Computed values

| Crystal | Symmetry | Case | Functional | Remark | Result |
|---|---|---|---|---|---|
| tetragonal Zr2Cu | - | - | DFT (PBEsol) | - | DOS near EF (about ±0.2 eV) 0.609 states/eV per atom; mean Fermi velocity ⟨vF⟩ 4.062 10⁵ m/s |
| rhombohedral Al4 Cu2 Fe1 | R-3m | (11-20) facet, 10.2-Å-thick slab | DFT (PBEsol) | - | DOS near EF (about ±0.2 eV) 0.411 states/eV per atom; spin polarisation of the electronic states near the Fermi level -9.28 %; highest spin magnetic moment among all atomic sites 1.128 μB |
| rhombohedral Au6 Ba1 Ge1 | R-3m | (11-20) facet, 10.2-Å-thick slab | hybrid DFT (HSE06) | - | DOS near EF (about ±0.2 eV) 0.206 states/eV per atom |
| cubic Mo3 Ta1 | Fm-3m | (110) facet, 13.4-Å-thick slab | hybrid DFT (HSE06) | doubtful | DOS near EF (about ±0.2 eV) 0.500 states/eV per atom |
| SnPtGe | F-43m | (110) surface, 11.0 Å film | DFT (PBEsol) | doubtful | DOS near EF (about ±0.2 eV) 0.441 states/eV per atom |
| MoNi2 | - | (001) film, about 8 Å thick ({0001} on the underlying hexagonal axes), with Pd for the outermost Ni | DFT (r2SCAN) | doubtful: the average over energy may be far from the value at the Fermi level itself, and can even change the other way | DOS near EF (about ±0.2 eV) 0.844 states/eV per atom |
| orthorhombic Ru1 V4 W1 | Cmmm | (100) facet, 8.4-Å-thick slab | hybrid DFT (HSE06) | - | DOS near EF (about ±0.2 eV) 0.639 states/eV per atom |
| tetragonal Hf1 N1 Ta1 | P4/nmm | (100) facet, 4.9-Å-thick slab | DFT (r2SCAN) | - | DOS near EF (about ±0.2 eV) 0.642 states/eV per atom |
| tetragonal Ba1 Mg1 | P4/mmm | (110) facet, 12.2-Å-thick slab | DFT (r2SCAN) | - | DOS near EF (about ±0.2 eV) 1.018 states/eV per atom |
| orthorhombic Ag1 Hf1 Sc1 | Pnma | (001) facet, 12.1-Å-thick slab | hybrid DFT (HSE06) | - | DOS near EF (about ±0.2 eV) 0.946 states/eV per atom |
| Ti3InAl2 | P4/mmm | (110) surface, 8.1 Å film | DFT (LDA) | - | DOS near EF (about ±0.2 eV) 1.183 states/eV per atom |
| tetragonal Ge1 Nb1 Sc1 | I4/mmm | - | WC | - | DOS near EF (about ±0.2 eV) 1.065 states/eV per atom |
| monoclinic Au2 Pd6 Pt1 | C2/m | (001) facet, 15.8-Å-thick slab | DFT (r2SCAN) | - | DOS near EF (about ±0.2 eV) 1.572 states/eV per atom |
| orthorhombic Ag1 Pd6 Zn2 | Fmmm | - | DFT (LDA) | - | DOS near EF (about ±0.2 eV) 0.566 states/eV per atom |
| tetragonal Mg1 Pt2 Ta1 | P4/mmm | (110) facet, 10.1-Å-thick slab | hybrid DFT (HSE06) | doubtful | DOS near EF (about ±0.2 eV) 0.429 states/eV per atom |
| tetragonal Ir5 Ru4 V4 | I4/m | (101) facet, 10.5-Å-thick slab | rev-vdW-DF2 | - | DOS near EF (about ±0.2 eV) 1.016 states/eV per atom |
| tetragonal La1 Mg2 Pt2 | I4/mmm | (100) facet, 4.1-Å-thick slab | DFT (LDA) | doubtful | DOS near EF (about ±0.2 eV) 0.571 states/eV per atom |
| Ce1 Sb1 Te1 | - | (001)-cut slab, ~9 Å thick, outermost Te replaced by S | PBEsol+SOC | - | DOS near EF (about ±0.2 eV) 2.944 states/eV per atom; highest spin magnetic moment among all atomic sites 0.652 μB; largest magnitude of the atomic orbital moment μL 0.939 μB |
| tetragonal Nb8 Ru1 | I4/mmm | (101) facet, 6.1-Å-thick slab | r²SCAN+SOC | - | DOS near EF (about ±0.2 eV) 1.070 states/eV per atom |
| orthorhombic Cr1 Ir5 | Cmmm | (010) facet, 17.0-Å-thick slab | hybrid DFT (HSE06) | - | DOS near EF (about ±0.2 eV) 0.609 states/eV per atom; spin polarisation of the electronic states near the Fermi level 25.83 %; highest spin magnetic moment among all atomic sites 2.825 μB |
| tetragonal Ag7 Cu1 | P4/mmm | (110) facet, 10.1-Å-thick slab | DFT (r2SCAN) | - | DOS near EF (about ±0.2 eV) 0.258 states/eV per atom |
| monoclinic C3 Mo2 W4 | Cm | (010) facet, 18.0-Å-thick slab | r²SCAN+rVV10 | - | DOS near EF (about ±0.2 eV) 0.602 states/eV per atom |
| hexagonal As1 B1 Nb2 | P63/mmc | - | DFT (PBEsol) | - | DOS near EF (about ±0.2 eV) 0.307 states/eV per atom; VRH shear modulus G 130.6 GPa; Young's modulus E in the Hill approximation 323.1 GPa; elastic tensor component C11 320.9 GPa; elastic tensor component C12 124.3 GPa; elastic tensor component C13 148.2 GPa |
| cubic Ru1 Sn1 Ti1 V1 | F-43m | (110) facet, 6.7-Å-thick slab | DFT (r2SCAN) | - | DOS near EF (about ±0.2 eV) 0.480 states/eV per atom; spin polarisation of the electronic states near the Fermi level 67.00 %; highest spin magnetic moment among all atomic sites 2.605 μB |